Calculated properties

crystal, symmetry, functional, remark, result, observed
TiNbSbO6, "P21/c, no. 14", HSE06, -, calculated minimum direct band gap 3.26 eV, -
intermetallic Lu2Hf2TaAg3, "P4/nmm, no. 129", r²SCAN, -, mass density 12.05 g/cc; formation energy ΔEcp relative to the most competing phases 52 meV/atom; cohesive energy 4.89 eV atom⁻¹; DOS at the Fermi level 0.69 per eV per atom, -
Zn2NCl, "I-42d, no. 122", r2SCAN+rVV10, -, cell volume per atom 16.2 Å3/atom, -
niobium telluride (Nb2Te), "P4/mmm, no. 123", r2SCAN+D4, -, formation energy from the elements -0.34 eV atom⁻¹, -
Hf2ClF7, Pm, r2SCAN+rVV10, without LO-TO splitting, highest phonon wavenumber at q = 0 (without LO–TO splitting) 643 cm^-1, -
barium iridium phosphide (BaIr2P2), "I4/mmm, no. 139", "the learned potential PET-MAD, at its own relaxed structure and not DFT's", -, MLIP-optimized volume 20.08 Å3/atom; formation energy of the structure optimised solely with a machine-learnt potential -0.991 eV atom⁻¹; MLIP E_hull (MLIP-relaxed structure) 38 meV/atom, -
lead tantalum oxide (Pb5Ta4O15), "C2, no. 5", HSE06, -, calculated minimum direct band gap 4.27 eV; calculated SOC-corrected band gap 4.00 eV; mass density 9.93 g/cc; formation energy ΔEcp relative to the most competing phases 49 meV/atom, -
BaMoN2, P4/nmm, r²SCAN, -, maximum magnetic moment on an individual atom 0.48 μ_B; spontaneous magnetization 0.23 T; magnitude of the spin polarization at the Fermi level 7 %; energy gain of the FM state over the most stable alternative spin configuration 6 meV per magnetic atom, -
bismuth selenide (Bi2Se3), "Cm, no. 8", "r2SCAN, of the electrons alone, at long wavelengths", -, double refraction 1.663; refractive index 4.509, -
CaMn2Sb2, P-3m1, r²SCAN, -, mass density 4.95 g/cc; cohesive energy 3.37 eV atom⁻¹, -
CsBrF2, "R-3m, no. 166", G0W0 with spin-orbit coupling, -, calculated electronic band gap 6.94 eV, -
HgCl2·H2O, "P21, no. 4", HSE06, -, calculated electronic band gap 4.17 eV, -
Mg2Os(CN)6, "P-31m, no. 162", r²SCAN, -, high-frequency dielectric constant 3.38, -
TlBa2TeO6, "R-3, no. 148", r²SCAN, -, mass density 7.41 g/cc; formation energy ΔEcp relative to the most competing phases 14 meV/atom; cohesive energy 4.53 eV atom⁻¹; DOS at the Fermi level 0.12 per eV per atom, -
cesium telluride (Cs2Te), "Pnma, no. 62", r²SCAN, -, cell volume per atom 53.2 Å3/atom, -
rubidium mercury chloride (Rb2Hg3Cl4), "I4/mmm, no. 139", r²SCAN, -, mass density 5.04 g/cc; formation energy ΔEcp relative to the most competing phases 125 meV/atom; cohesive energy 2.08 eV atom⁻¹, -
barium nickel silicide (BaNiSi3), "I4mm, no. 107", r²SCAN, -, electron-phonon resistivity at 300 K 26.6 uOhm cm, -
CuGaI4, I-4, r²SCAN, -, r2SCAN high-frequency relative permittivity 4.87, -
strontium platinum phosphide (SrPtP), "P-6m2, no. 187", optB86b-vdW, -, cell volume per atom 21.8 Å3/atom, -
InAlO2, R32, r²SCAN, -, cell volume per atom 14.1 Å3/atom, -
CrB-type CaSi, Cmcm, "r2SCAN, from the optical spectrum", -, plasma frequency ωp of the free electrons 2.70 eV, -
Li4(OH)3Cl, "P21/m, no. 11", time-dependent r2SCAN, -, main peak position of the TDDFT energy-loss function 20.5 eV, -
In2Sn2Te5, P-3m1, r²SCAN, -, fraction of incident solar radiation absorbed by a flat surface 48 %; localised surface plasmon Q factor (−ε1/ε2) for 800 nm light 0.00; optical reflectance for 800 nm light 47 %; visible light transmittance of a film 10 nm thick 21 %, -
LaGaTeO6, "P312, no. 149", r²SCAN, -, cell volume per atom 13.4 Å3/atom, -
Li4LaAsI4, "I4/mmm, no. 139", r2SCAN+rVV10, or more, electron effective mass in the heaviest direction 50 m0; largest principal effective mass of holes 50 m0, -
orthorhombic Ag2SO4, Fddd, HSE06, -, calculated minimum direct band gap 3.29 eV, -
cotunnite-type SnCl2, -, r²SCAN, -, high-frequency dielectric constant 4.73, -
intermetallic HgGa3, "R-3m, no. 166", GGA-PBEsol, -, cell volume per atom 19.2 Å3/atom, -
platinum germanide (Pt3Ge2), "Cmcm, no. 63", "r2SCAN, for the best-conducting or the mean polarisation", -, lowest plasmon energy for the most conductive or the average polarisation 18.88 eV, -
lanthanum iridium silicide (LaIrSi3), "I4mm, no. 107", r²SCAN, -, calculated electronic band gap 0.00 eV, "band gap = 0 eV (a metal, no gap)"
Li2PdCu, P-6m2, r²SCAN, -, formation energy from the elements -0.17 eV atom⁻¹, -
Mo4Ni3Al5B4, I-4m2, r²SCAN, -, formation energy from the elements -0.53 eV atom⁻¹, -